{"compound": "orthorhombic Nb2PdO6", "space_group": "Immm, no. 71", "method": "r2SCAN", "crystal density [g/cc]": 5.84, "decomposition energy (negative if stable) [meV atom⁻¹]": 97, "energy of cohesion [eV per atom]": 6.06}
{"compound": "tetragonal ZnBaSiO4", "space_group": "I-4, no. 82", "method": "r²SCAN, for one domain at 0 K", "abs(d33) [pC/N]": 0.0}